DFT results

Q: What does RPBE give for interstitial O atom at the boundary between fcc Ir grains meeting on (1 -4 1)/(-11 -4 5), asymmetric Σ27, 35.4° (number 1 of 123 candidate sites, most stable first, ranked by a machine-learned force field, solute areal density 1.06 nm⁻²) (remark: not checked against measurements)?
A: The solute segregation energy with respect to the most stable solute site in bulk Ir (negative for attraction) is -2.52 eV.